## Cd3S2Te (#186), neutral antisite Cd on the Te sublattice, relative to the pure elements, supercell of 48 atoms
LDA results
remark: doubtful: it includes the strain energy of another functional's geometry
ΔEf: 2.58 eV

## TaSn4Se10 (#164), Bi on the Sn site (site 2 of 2), 1 in every 12 substituted
LDA results
average DOS within approximately ±0.4 eV of the Fermi level: 0.273 states/eV per atom

## Nb4V2C3, (10-10)-oriented slab, ~9 Å thick ({11-20} of the parent hexagonal lattice), outermost Nb replaced by Ta
PBEsol results
electron work function: 3.63 eV

## HfTi2Mn8Zn (#156)
PBEsol results
average DOS within approximately ±0.4 eV of the Fermi level: 1.141 states/eV per atom
Hill shear modulus: 74.19 GPa
VRH Young's modulus: 200.9 GPa
elastic modulus C11: 332.0 GPa
elastic modulus C12: 197.0 GPa
elastic modulus C13: 160.5 GPa

## TiPtGe2 (#26)
r2SCAN+rVV10 results
remark: doubtful: it includes the strain energy of another functional's geometry
E_form: -0.48 eV atom⁻¹

## NbRhNi4 (#216), neutral Ni monovacancy, relative to the pure elements, supercell of 24 atoms
SevenNet-l3i5 (machine-learned potential) results
ΔEf: 0.77 eV

## CdPbAsSb (#9)
PBEsol results
E_form: 0.10 eV atom⁻¹

## InGaAlN3 (#186), Ti on the In site, 1 in every 8 substituted
HSE06 results
remark: doubtful: it includes the strain energy of another functional's geometry
energy of substitution: -2.62 eV